Calculated properties

Formula, Space group, System, Method, Remark, Result
NaK3C4N4, Fmm2, -, PET-OMAD-S (machine-learned potential), doubtful: the cell and its end members may not have kept one structure, excess enthalpy over a mechanical mixture of Pmmn NaCN and Pmmn KCN 5.699 meV/atom
Al3PAs2, I-4m2, -, M05-2X, -, computed energy band gap 4.0 eV
NbCoPd, Imm2, -, r²SCAN, -, volume per atom 14 Å³/atom
Ga4Ba2Se3STe4, Pm, -, r²SCAN, -, static dielectric constant 11
Cu3TlO2, P2, -, MACE-MPA-0+D3(BJ) (machine-learned potential), without LO-TO splitting, top zone-centre optical mode 651 1/cm
Al2Pd, I4/mmm, -, optPBE-vdW, -, electronic density of states near the Fermi level (within about 0.2 eV) 0.225 states/eV per atom; mean carrier speed at the Fermi energy 10.35 10⁵ m/s; total-energy difference E − E_Fm-3m 62.18 meV/atom
Ge2Sc2Se5, R3m, -, r²SCAN+rVV10, -, E_form -1.1 eV/atom
Nb3Se, Pm-3n, -, HSE06, -, electronic density of states near the Fermi level (within about 0.4 eV) 0.443 states/eV per atom; shear modulus (VRH average) 86.77 GPa; aggregate Young's modulus Y (VRH) 224.5 GPa; elastic constant C11 295.6 GPa; elastic constant C12 124.0 GPa; elastic constant C44 87.43 GPa
AlZnAu2Li, P3m1, in the MgAu2ZnAl lattice, r²SCAN, -, ρ0 × λ (∥ c) 8.017 10⁻¹⁶ Ω m²
RbMgZnBO3Br2, R3, -, SevenNet-l3i5 (machine-learned potential), -, lowest optical phonon frequency at Γ (imaginary shown as negative) 32.86 1/cm
Nb6MoW3, Amm2, -, HSE06, -, volume per atom 17 Å³/atom
ordered Sr0.5Ca0.5O, Pnma, -, SevenNet-0 (machine-learned potential), -, shear modulus (VRH average) 29.54 GPa; aggregate Young's modulus Y (VRH) 78.87 GPa; VRH Poisson's ratio 0.335; polycrystalline longitudinal sound velocity 5.412 km/s; polycrystalline transverse sound velocity 2.696 km/s; Debye temperature derived from elastic moduli 355.1 K
WAl2O6, P-31m, -, r²SCAN+D3(BJ)-ATM, without LO-TO splitting, top zone-centre optical mode 884 1/cm
ordered Ba0.5Ca0.5, Fd-3m, in the BaSr lattice, PBEsol, doubtful, electron mean free path λ (300 K) 7.105 nm
GaMg2AgO4, I-42m, -, rSCAN, doubtful: it includes the strain energy of another functional's geometry, E_form -2.1 eV/atom
NiRhP, F-43m, -, WC, -, electronic density of states near the Fermi level (within about 0.2 eV) 0.536 states/eV per atom; mean carrier speed at the Fermi energy 4.443 10⁵ m/s; shear modulus (VRH average) 66.79 GPa; aggregate Young's modulus Y (VRH) 182.7 GPa; elastic constant C11 320.1 GPa; elastic constant C12 184.7 GPa
Al3GaAs2PSb, Pm, ε_biax = +1% in the (001) plane, PBEsol, -, computed minimum direct band gap 0.166 eV
Nb3ZrC3, R3m, under an applied pressure of 1.5 GPa, r²SCAN, -, volume per atom 13 Å³/atom
Cd5SnS2Te4, Cm, -, PET-OMAD-S (machine-learned potential), -, E_form -0.3 eV/atom
TiCsO6Cl, P312, ε_biax = +1.2% in the (0001) plane, PBEsol, without LO-TO splitting, top zone-centre optical mode 725 1/cm
Sc3C2, R-3c, -, PET-OMat-S (machine-learned potential), -, shear modulus (VRH average) 60.90 GPa; aggregate Young's modulus Y (VRH) 156.4 GPa; total-energy difference E − E_P-3m1 27.85 meV/atom; VRH Poisson's ratio 0.284; polycrystalline longitudinal sound velocity 7.665 km/s; polycrystalline transverse sound velocity 4.208 km/s
Mg3BN3, P4/mmm, "(001) biaxial strain, ε∥ = +1.6%, ε⊥ = 0", AM05, -, computed minimum direct band gap 0.474 eV
Au4MnTi, C2/m, -, PBEsol, -, polycrystalline longitudinal sound velocity 3.800 km/s; polycrystalline transverse sound velocity 1.706 km/s; Debye temperature derived from elastic moduli 225.9 K
GaNi2Mo, P4/mmm, -, BLYP, doubtful, mean carrier speed at the Fermi energy 3.213 10⁵ m/s